Simulation summary

- reaction intermediate of PtHCl(CO)2 + SiH4 → PtH2(CO)2 + SiH3Cl (ligand exchange, gas phase), singlet, containing the reactant's Pt–Cl bond and the product's Pt–H bond but no other reacting bond: ωB97X-D3(BJ) Pt-Cl bond length (bond that breaks during the reaction) 2.40 Å, Pt-Cl Mayer bond order (bond broken by the reaction) 0.61, Si-H bond length (bond that breaks during the reaction) 2.74 Å, Si-H Mayer bond order (bond broken by the reaction) 0.06, Pt-H bond distance (bond that forms during the reaction) 1.57 Å, Pt-H Mayer bond order (bond formed by the reaction) 0.80
- the aqueous reaction NH3 + Ta(O)(OH)2(OTa(O)(OH)2) → Ta(O)(OH)2(NH2) + Ta(O)(OH)3, undissociated molecules at 1 mol/L in pure water, no explicit solvent: ωB97M-V/C-PCM//B3LYP-D4 (remark: checked against only a few measurements) reaction Gibbs energy Δ_rG at 25 °C 57.0 kJ/mol
- gaseous Pt(OH)(Me-amd), name: (N,N'-dimethylacetamidinato)(hydroxo)platinum: PBE0-D3(BJ)//ωB97X-D3(BJ) (remark: not checked against measurements) vertical ionization energy 7.58 eV, adiabatic ionisation energy 7.25 eV, EA (vertical) 0.08 eV, adiabatic electron affinity including structural rearrangement of the anion 1.68 eV, VDE (rearranged anion) 2.58 eV
- isolated Hf adatom on O-terminated TiN(111) (a full O monolayer in place of the next N layer): r²SCAN+rVV10 (remark: this method missed its lab check on metal adatoms; an idealized termination) E_ads (vs. isolated atom, negative = bound) -6.502 eV